Calculated properties

1. PdAgF4 in C2/m: hybrid DFT (HSE06) electronic density of states near the Fermi level (within about 0.2 eV) 0.171 states/eV per atom
2. (101)-oriented tetragonal Ti3Sb surface in No. 140, 9.3 Å film: hybrid DFT (HSE06) electronic density of states near the Fermi level (within about 0.2 eV) 0.559 states/eV per atom
3. SrMg2InGe in I4mm: r2SCAN+SOC electronic density of states near the Fermi level (within about 0.2 eV) 0.242 states/eV per atom
4. (001)-oriented monoclinic AgAu2Pd6 surface in No. 12, 7.9 Å film: HSE12s electronic density of states near the Fermi level (within about 0.2 eV) 0.644 states/eV per atom
5. (110)-oriented tetragonal PdTa surface in No. 123, 9.8 Å film: DFT-LDA electronic density of states near the Fermi level (within about 0.2 eV) 0.979 states/eV per atom
6. VTiC2, thin film exposing the (11-20) face, about 7 Å thick (on the ordered crystal's own axes): hybrid DFT (HSE06) electronic density of states near the Fermi level (within about 0.2 eV) 0.162 states/eV per atom, spin polarization near the Fermi level 47.55 %, maximum local spin moment 1.163 μB
7. Ir3RhIn4 in I4/mmm, (100) surface, 11.4 Å film: mTASK electronic density of states near the Fermi level (within about 0.2 eV) 0.389 states/eV per atom
8. Au2In2SnBi in R3m: DFT (r2SCAN) electronic density of states near the Fermi level (within about 0.2 eV) 0.310 states/eV per atom
9. (11-20)-oriented trigonal In2AgAuNi surface in No. 156, 8.8 Å film: MS1 (remark: doubtful) electronic density of states near the Fermi level (within about 0.2 eV) 0.488 states/eV per atom
10. (100)-oriented tetragonal FeCaPN surface in No. 129, 5.4 Å film: vdW-DF-cx electronic density of states near the Fermi level (within about 0.2 eV) 0.422 states/eV per atom, spin polarization near the Fermi level -29.51 %, maximum local spin moment 1.525 μB
11. (101)-oriented tetragonal Mo4Ta5 surface in No. 139, 12.1 Å film: DFT (r2SCAN) electronic density of states near the Fermi level (within about 0.2 eV) 0.803 states/eV per atom
12. (101)-oriented tetragonal Au2SiTe4 surface in No. 121, 10.4 Å film: HISS electronic density of states near the Fermi level (within about 0.2 eV) 0.496 states/eV per atom
13. (111)-oriented cubic Rh6Sc2B surface in No. 225, 13.7 Å film: r2SCAN+SOC electronic density of states near the Fermi level (within about 0.2 eV) 0.821 states/eV per atom
14. tetragonal NbSc2Si2 in No. 127: optPBE-vdW electronic density of states near the Fermi level (within about 0.2 eV) 0.817 states/eV per atom
15. (10-10)-oriented rhombohedral InPd4Sc2Y surface in No. 166, 6.7 Å film: hybrid DFT (HSE06) electronic density of states near the Fermi level (within about 0.2 eV) 0.543 states/eV per atom
16. hexagonal Ga4MgSr in No. 187: r2SCAN+D3(BJ) electronic density of states near the Fermi level (within about 0.2 eV) 0.237 states/eV per atom
17. (101)-oriented tetragonal AlRu2Sc3 surface in No. 123, 9.2 Å film: HISS electronic density of states near the Fermi level (within about 0.2 eV) 0.494 states/eV per atom
18. Hf2Ni2Ga in P4/mbm, (100) surface, 10.3 Å film: DFT (PBEsol) electronic density of states near the Fermi level (within about 0.2 eV) 0.825 states/eV per atom
19. PdCuZnAl in P4mm, (110) surface, 12.9 Å film: HISS (remark: doubtful) electronic density of states near the Fermi level (within about 0.2 eV) 0.247 states/eV per atom
20. (110)-oriented tetragonal Nb2TiZr2N5 surface in No. 107, 4.4 Å film: hybrid DFT (HSE06) electronic density of states near the Fermi level (within about 0.2 eV) 0.393 states/eV per atom
21. HfTaTi2Se8 in Cm, sheet, 1 layer: DFT-LDA electronic density of states near the Fermi level (within about 0.2 eV) 0.426 states/eV per atom
22. (100)-oriented tetragonal NiIr4 surface in No. 87, 6.0 Å film: vdW-DF3-opt2 electronic density of states near the Fermi level (within about 0.2 eV) 1.562 states/eV per atom
23. FeCo2 in C2/m, (001) surface, 11.9 Å film: SOGGA electronic density of states near the Fermi level (within about 0.2 eV) 0.990 states/eV per atom, spin polarization near the Fermi level -69.85 %, maximum local spin moment 2.615 μB
24. IrRh3 in I4/mmm, (100) surface, 5.7 Å film: rev-vdW-DF2 electronic density of states near the Fermi level (within about 0.2 eV) 1.418 states/eV per atom
25. (11-20)-oriented trigonal VTaN surface in No. 156, 7.5 Å film: DFT (r2SCAN) electronic density of states near the Fermi level (within about 0.2 eV) 0.720 states/eV per atom
26. (100)-oriented orthorhombic Y4LaP5 surface in No. 71, 8.0 Å film: optB88-vdW electronic density of states near the Fermi level (within about 0.2 eV) 0.123 states/eV per atom
27. Au3Sb2 in R-3m, (11-20) surface, 5.9 Å film: vdW-DF3-opt1 electronic density of states near the Fermi level (within about 0.2 eV) 0.500 states/eV per atom
28. TiRu2Ni3Al4 in P4mm: BLYP electronic density of states near the Fermi level (within about 0.2 eV) 0.551 states/eV per atom
29. (100)-oriented tetragonal NiTiGe2 surface in No. 129, 5.5 Å film: DFT-LDA electronic density of states near the Fermi level (within about 0.2 eV) 0.767 states/eV per atom
30. rhombohedral AlZn2Ba in No. 166: r2SCAN+SOC electronic density of states near the Fermi level (within about 0.2 eV) 0.601 states/eV per atom, average electron speed at the Fermi level 5.262 10⁵ m/s
31. (110)-oriented tetragonal Mn3Ta2Hf surface in No. 123, 8.6 Å film: DFT (r2SCAN) (remark: doubtful) electronic density of states near the Fermi level (within about 0.2 eV) 0.706 states/eV per atom
32. (001)-oriented orthorhombic Ru6Nb5Ta surface in No. 71, 12.6 Å film: DFT (PBEsol) electronic density of states near the Fermi level (within about 0.2 eV) 0.902 states/eV per atom